Simulation summary

At the PBEsol level, 3C-silicon carbide [F-43m] shows a ΔE relative to R3m of 0.18 meV/atom.

At the LDA level, GeSb2S4 [R-3m] (remark: doubtful: it includes the strain energy of another functional's geometry) shows a ΔE relative to R3m of 147.6 meV/atom.

At the TPSS level, hexagonal bismuth antimonide (BiSb) [P63/mmc] shows a ΔE relative to R3m of 88.55 meV/atom.

At the optB86b-vdW level, beta-indium monoselenide shows a ΔE relative to R3m of 1.66 meV/atom.

At the PBEsol level, inverse spinel magnesium gallate [Imma] shows a ΔE relative to R3m of -20.89 meV/atom.

According to PBEsol, tetragonal PZT 50/50 (Pb2ZrTiO6) [P4mm] (remark: doubtful: it includes the strain energy of another functional's geometry) has a ΔE relative to R3m of -2.43 meV/atom.

At the vdW-DF-C09 level, rhombohedral perovskite potassium niobate (started as R3c) (remark: doubtful: it includes the strain energy of another functional's geometry) shows a ΔE relative to R3m of 0.31 meV/atom.

At the rigid-ion Morse (force field) level, cubic BaTiO3 [Pm-3m] shows a ΔE relative to R3m of 0.00 meV/atom.

At the PBE level, zinc blende ZnS shows a ΔE relative to R3m of -0.94 meV/atom.

At the PET-MAD-S 1.6 (machine-learned potential) level, monoclinic indium monotelluride (InTe) [C2/m] (remark: doubtful: it includes the strain energy of another functional's geometry) shows a ΔE relative to R3m of 65.09 meV/atom.

At the r2SCAN level, SnC [P63mc] (started as P63mc (form 1)) shows a ΔE relative to R3m of -1.40 meV/atom.

According to MACE-MPA-0 (machine-learned potential), hexagonal bismuth phosphide (BiP) [P63mc] has a ΔE relative to R3m of 124.7 meV/atom.

According to LDA (VWN), tetragonal strontium titanate (SrTiO3) [P4mm] (remark: doubtful: it includes the strain energy of another functional's geometry) has a ΔE relative to R3m of -0.17 meV/atom.